CaIrO3-type Ga2O3 in Cmcm was studied in PBE, where its calculated lowest direct bandgap equals 1.515 eV. Measurements on Ga2O3 (β, C2/m) find a smallest direct gap of 4.9 eV (ARPES).

orthorhombic Mn₂Fe₃Co₃ in Pmm2, #25 was studied in MACE-MPA-0 (machine-learned potential) (remark: without LO-TO splitting), where its highest optical phonon frequency at Γ equals 215 cm-1.

tetragonal tin disulfide (SnS₂) in I4/m, #87 (+0.75% uniaxial strain along [001]) was studied in PBEsol, where its a equals 13.05 Å, its c-axis lattice parameter equals 3.744 Å, its calculated density equals 3.808 g/cm³, its mean distance to the closest neighbouring atom equals 2.536 Å, its shortest S–neighbor distance in the first coordination shell equals 2.519 Å and its longest S bond length in the first coordination shell equals 2.609 Å. When unstrained SnS2 (berndtite, P-3m1) is measured, the density is 4.5 g/cm³ (synthetic).

cubic Be₂Ge in Fm-3m, #225 (+2.25% biaxial strain in the (110) plane) was studied in MACE-MPA-0 (machine-learned potential), where its V/N equals 13.1 Å^3/atom.

Within PET-OMat-S (machine-learned potential), tetragonal Na₂Ag₂SeTe in P4mm, #99 is found to have an elastic stiffness constant C44 of 13.71 GPa, a Poisson's ratio from the Hill-averaged bulk and shear moduli of 0.312, a speed of sound (longitudinal, polycrystalline) of 3.087 km s⁻¹, an isotropic aggregate VS of 1.615 km s⁻¹ and an elastic Debye temperature θD of 185.6 K.

Within PBEsol, rhombohedral La₂YAlO₆ in R-3, #148 (remark: doubtful: it includes the strain energy of another functional's geometry) is found to have an E_f of -3.50 eV atom⁻¹.

Nb4IrCu3 in P4/mmm was studied in MACE-MPA-0 (machine-learned potential), where its bulk modulus K equals 190 GPa.

A free-standing 2D crystal of titanium diselenide (TiSe₂) was studied in PET-OMat-S (machine-learned potential), where its average in-plane Young's modulus of the sheet equals 55.78 N/m.